First-principles data

the reaction MoH(CO)* → Mo(CO)* + H* on Mo(110) by optB88-vdW//rev-vdW-DF2 (remark: this method puts whole depositions too far uphill) => reaction energy (each species adsorbed separately) 0.16 eV
scission of surface-bound CCCCO into surface-bound CCC and CO on Ru(10$\bar{1}$1) by r2SCAN+rVV10//rev-vdW-DF2 (remark: not checked against measurements) => reaction energy (each species adsorbed separately) -0.98 eV